## reaction of adsorbed Si2H6 with adsorbed F to form adsorbed SiH3SiH2 and adsorbed HF on the Si-terminated (111) surface of TiSi2 in the C54 structure
rev-vdW-DF2 results
remark: not checked against measurements
energy of reaction with all species adsorbed separately: 0.86 eV

## (100)-(2×1) Si0.5Ge0.5 with one Cl on each dimer atom, etch step (*Ge)(*Si)SiCl2 + HCl(g) → (*Si)SiCl3 + *GeH (HCl breaking the Si-Ge back bond; once the site has reacted with 1 HCl), 1.22 nm² surface cell
HSE06-D3(BJ)//r2SCAN+rVV10 with a ωB97M-V cluster correction results
remark: not checked against measurements; includes the strain of a crowded layer; one random arrangement of the alloy; other bonds change too
reaction energy with the separated reactants as the zero of energy: 0.76 eV

## NH2/NH-terminated amorphous Si3N4 (4.3 NH2/nm², 4.3 NH/nm²), reaction Ru(tmm)(CO)3 → Ru(tmm)(CO)2* + CO (Ru(tmm)(CO)3 = tricarbonyl(trimethylenemethane)ruthenium) at a full inhibitor layer of trichloro(propyl)silane (bound by Si(nPr)Cl3 + H* → SiC3H7Cl2* + HCl; 2.6 per nm²), 1.16 nm² supercell
ωB97M-V//r2SCAN+rVV10 results
remark: not checked against measurements; its edge-sharing tetrahedra may be unusually reactive; one patch of a glass that a learned potential made; the slab has a lower form
reaction energy before product desorption, relative to the separated reactants: 0.80 eV
reaction energy to the fully separated products, referenced to the separated reactants: 0.99 eV

## the reaction SiCH2CHCH2* → CH2CHCH2* + Si* on Ni-terminated δ-Ni2Si(100) (axes b < a < c)
RPBE//rev-vdW-DF2 results
remark: not checked against measurements; the surface itself rearranges
energy of reaction with all species adsorbed separately: 0.08 eV

## otherwise H-covered 4H-SiC(0001) with bilayer steps, reaction H2O(g) → OH* + H* (dissociative adsorption; OH goes to the Si atom and H to the C atom) at an atom of a step's edge and the lower terrace's nearest (bare C and bare Si), 2.62 nm² cell
r2SCAN+rVV10 results
remark: not checked against measurements
reaction energy with the separated reactants as the zero of energy, to the product: -4.67 eV

## the reaction SiH2Cl* → SiHCl* + H* on Rh(211)
RPBE//rev-vdW-DF2 results
remark: not checked against measurements; a bond is so stretched that an adsorbate may be little more than its pieces
energy of reaction with all species adsorbed separately: -0.32 eV

## dissociation step Si(CH3)3(N(CH3)2)(ad) → Si(CH3)3(ad) + N(CH3)2(ad) on the Mo(110) slab
RPBE//rev-vdW-DF2 results
remark: not checked against measurements
energy of reaction with all species adsorbed separately: -0.91 eV

## Si(111) with a monolayer of H (one on each outermost Si atom), etch step (*Si)Si(OH)3 + H2O(g) + H2O(g) → *SiH + H2O(g) + Si(OH)4(g) (H2O breaking the last Si-Si back bond, with a second H2O as the proton's relay; once the site has reacted with 2 H2O), 1.15 nm² surface cell
HSE06-D3(BJ)//r2SCAN+rVV10 with a ωB97M-V cluster correction results
remark: not checked against measurements; may include the relief of strain in an etched pit
E_rxn (non-interacting products minus non-interacting reactants): -1.44 eV
reaction energy before product desorption (relative to isolated reactants): -2.24 eV
desorption energy E_des of both gas-phase products: 0.80 eV

## WF2* + H* → WF* + HF* on W(110)
r2SCAN+rVV10//rev-vdW-DF2 results
remark: this method puts whole depositions too far uphill
energy of reaction with all species adsorbed separately: 2.04 eV

## the reaction Ta(CH3)(NH2)Cl2* + H* → Ta(NH2)Cl2* + CH4* on N-terminated ε-TaN(10-11)
optB88-vdW//rev-vdW-DF2 results
remark: this method puts whole depositions too far uphill
energy of reaction with all species adsorbed separately: 0.40 eV

## methylated amorphous SiO2 (a model of SiOCH), with 2.8 Si-CH3 and 1.4 OH per nm², reaction Hacac → acac* + H* (by O-H scission, opening one of the surface's Si-O bonds; Hacac = acetylacetone (enol)), 1.45 nm² cell
HSE06-D3(BJ)//r2SCAN+rVV10 results
remark: not checked against measurements; one patch of a glass that a learned potential made; the slab may have a lower form
reaction energy before product desorption, relative to the separated reactants: -1.00 eV

## surface reaction C2H4* → CH2CH* + H* on the Si-terminated IrSi(011) surface (axes b < a < c)
RPBE//rev-vdW-DF2 results
remark: not checked against measurements
energy of reaction with all species adsorbed separately: 0.21 eV

## surface reaction Al(CH3)3(ads) + RuF5(ads) → Al(CH3)3F(ads) + RuF4(ads) on Al-terminated RuAl(100)
r2SCAN+rVV10//rev-vdW-DF2 results
remark: this method puts whole depositions too far uphill
energy of reaction with all species adsorbed separately: -2.14 eV

## decomposition step of surface-bound cyclic CH2CH2CH2CH2CH to cyclic CH2CH2CH2CHCH plus adsorbed H on Al/Co-terminated CoAl(110)
rev-vdW-DF2 results
remark: not checked against measurements
energy of reaction with all species adsorbed separately: -0.86 eV

## the reaction IrCl* → Ir* + Cl* on Ir(111) precovered with 5.8 I per nm², 1.03 nm² cell
RPBE//rev-vdW-DF2 results
remark: this method puts whole depositions too far uphill
energy of reaction with all species adsorbed separately: -0.08 eV

## CH2NH* → CHNH* + H* on Ru(10-15)
optB88-vdW//rev-vdW-DF2 results
remark: not checked against measurements
energy of reaction with all species adsorbed separately: -0.27 eV

## bare Co(0001) surface, reaction MoO2Cl2 → MoOCl2* + O* at a full inhibitor layer of ethanol (bound by EtOH → C2H5O* + ½ H2; 5.4 per nm²), less one molecule per cell,, 1.47 nm² supercell
rev-vdW-DF2//r2SCAN+rVV10 results
remark: not checked against measurements; its electronic state is in doubt; the reference layer relaxed to a lower form
reaction energy before product desorption, relative to the separated reactants: -0.71 eV

## CHCHCCHC* → CCHCCHC* + H* on Ni(111)
optB88-vdW//rev-vdW-DF2 results
remark: not checked against measurements
energy of reaction with all species adsorbed separately: 0.17 eV

## the reaction ring-C6* → chain-C6* on Al-terminated Al3Ti(110), chain-C6: a chain of bare carbon atoms, ring-C6: a ring of bare carbon atoms
RPBE//rev-vdW-DF2 results
remark: not checked against measurements; the surface itself rearranges
energy of reaction with all species adsorbed separately: -0.77 eV

## hydroxylated (-111) surface of monoclinic HfO2, bearing 2.3 terminal and 2.3 bridging OH groups per square nanometre, reaction O-Hf(NMe2)3* → O-Hf(NMe2)(NMeCH2)* + HNMe2 (hydrogen transfer between ligands; following O-H* + Hf(NMe2)4 → O-Hf(NMe2)3* + HNMe2; the grafted Hf is bonded to two O of the surface), 1.31 nm² surface cell
rev-vdW-DF2//r2SCAN+rVV10 results
remark: not checked against measurements
net reaction energy to the desorbed, separated products: 2.23 eV
ΔE(ads. products), pre-desorption reaction energy: 1.05 eV
energy required to desorb the gaseous product: 1.18 eV

## amorphous SiCN:H with a hydrogen content of 39 at.% (simulation cell Si36N22C28H54), reaction Si-CH3 + CH3OH → Si-OCH3 + CH4 of one molecule with one Si-CH3 bond, one bond chosen for a low TS, 1.87 Å long, coordination 2 N + 2 C at the attacked Si and 3 H + 1 Si at the leaving C, angles to the bond at that C 109°, 110°, 114°
r2SCAN+rVV10 results
remark: this method missed its lab check on reaction energies; the glass is a bond-switching model
overall reaction energy from the separated molecule and glass to the reacted glass and gaseous by-product (negative if exothermic): -1.56 eV

## amorphous Al2O3 with 7.2 OH per nm², carrying the product of O-H* + Ru(PhEt)(Et-chd) → O-Ru(PhEt)(Et-chd·H)*, reaction Ru(PhEt)(Et-chd·H)* + H2 → RuH(PhEt)(Et-chd·H)* + H* (with that H on an atom that held the fragment), 1.11 nm² cell
r2SCAN+rVV10 results
remark: not checked against measurements; a product has no bond to the surface, and might desorb; one patch of a glass that a learned potential made; other bonds change too; the reference surface relaxed to a lower form; the slab has a lower form; the surface rearranged as it relaxed
reaction energy before product desorption, relative to the separated reactants: -1.13 eV

## CH3C(CH2)NC(CH3)NC(CH2)CH2* → CH3C(CH)NC(CH3)NC(CH2)CH2* + H* on Cu(111)
r2SCAN+rVV10//rev-vdW-DF2 results
remark: not checked against measurements
energy of reaction with all species adsorbed separately: 0.26 eV

## non-crystalline RuO2 skin on Ru(0001) carrying 3.8 OH groups per nm² (native oxide of ruthenium, modelled), reaction MoF6 → MoF5* + F*, 1.57 nm² supercell
r2SCAN+rVV10 results
remark: not checked against measurements; a structure isn't fully relaxed; one patch of a glass that a learned potential made
reaction energy before product desorption, relative to the separated reactants: -0.88 eV

## Al(CH3CH(CH2)CH3)2Cl* → Al(CH3CH(CH2)CH3)Cl* + CH3CH(CH2)CH3* on the Al-terminated γ-TiAl(110) surface
RPBE//rev-vdW-DF2 results
remark: this method puts whole depositions too far uphill
energy of reaction with all species adsorbed separately: -0.39 eV

## dissociation of Mo(NH2)(OH)* into Mo(NH2)* and OH* on Mo/N-terminated β-Mo2N(001)
rev-vdW-DF2 results
remark: this method puts whole depositions too far uphill; the program warned about an electronic state
energy of reaction with all species adsorbed separately: 1.08 eV

## decomposition of surface-bound SiI2CH3 to surface-bound CH3 and SiI2 on silicon-terminated NbSi2(10-12)
r2SCAN+rVV10//rev-vdW-DF2 results
remark: not checked against measurements; the surface itself rearranges
energy of reaction with all species adsorbed separately: -0.36 eV

## the reaction MoF6* + Si* → MoF5* + SiF* on Si-terminated Mo5Si3(110)
optB88-vdW//rev-vdW-DF2 results
remark: this method puts whole depositions too far uphill
energy of reaction with all species adsorbed separately: -1.89 eV

## hydroxylated m-ZrO2(-111) with 4.5 bridging OH/nm², reaction O-H* + SiMe2(NMe2)2 → O-SiMe2(NMe2)* + HNMe2 (SiMe2(NMe2)2 = bis(dimethylamino)dimethylsilane), 1.33 nm² supercell
optB88-vdW//r2SCAN+rVV10 results
remark: not checked against measurements
reaction energy before product desorption, relative to the separated reactants: -2.05 eV
reaction energy to the fully separated products, referenced to the separated reactants: -1.57 eV
energy of desorption of the volatile product: 0.48 eV

## reaction SiN(CH3)2* + H* → HN(CH3)2* + Si* on Si-terminated MnP-type RhSi(011) (axes b < a < c)
optB88-vdW//rev-vdW-DF2 results
remark: not checked against measurements
energy of reaction with all species adsorbed separately: -0.21 eV

## the reaction SiClN(CH3)2* → SiN(CH3)2* + Cl* on Ru/Si-terminated CsCl-type RuSi(110)
optB88-vdW//rev-vdW-DF2 results
remark: not checked against measurements
energy of reaction with all species adsorbed separately: 0.66 eV

## reaction Al(N(CH3)2)2(Me-amd)* → Al(N(CH3)2)2* + Me-amd* on Al-terminated θ-CuAl2(001), Me-amd: N,N'-dimethylacetamidinate
RPBE//rev-vdW-DF2 results
remark: this method puts whole depositions too far uphill
energy of reaction with all species adsorbed separately: -1.03 eV